Task: estimate the r2SCAN shifted to the HSE06 gap result for Sr(NH2)2 [No. 14].
Answer: RI (long-wavelength limit) 1.62, high-frequency relative permittivity 2.63, real part of the complex refractive index at 589 nm 1.64, birefringence Δn at long wavelengths 0.017, optical birefringence at 589 nm 0.017 and Abbe number 37